First-principles data

compound & case & functional & remark & result \\
\hline
Ge(100) slab with Cl surface coverage of 3.1 atoms per square nanometre, built from the bare p(2×2) surface with buckled dimers & 1.28 nm² surface cell & r2SCAN+rVV10 & from a provisional projection & mean ICOHP of the intact Ge–Ge back bonds before modification, for surface Ge bonded to 1 Cl of the added atoms -4.86 eV; final-state average ICOHP of the unbroken back bonds to Ge of surface Ge atoms having 1 added Cl neighbors -4.94 eV \\
initially bare Si0.5Ge0.5(100), with buckled dimers (p(2×2)), after adsorbing 13.1 F per nm² & 1.23 nm² cell & r2SCAN+rVV10 & a rebuilt layer, which a real surface needn't reach; from a provisional projection; one random arrangement of the alloy & avg. ICOHP(Si–Ge) before modification (intact back bonds, lifted surface Si bound to 3 added F) -4.96 eV; ⟨ICOHP⟩ of intact Si–Ge back bonds after modification (lifted surface Si carrying 3 added F) -6.07 eV \\